Calculated properties

When InZr3N2 (P63/mmc) is calculated with DFT (r2SCAN), the modulus of rigidity is 103 GPa, the elastic modulus is 258 GPa, the lateral contraction ratio ν is 0.25, the calculated density is 7.39 g/cc, the bulk modulus of elasticity is 169 GPa and the universal anisotropy index A^U is 0.08.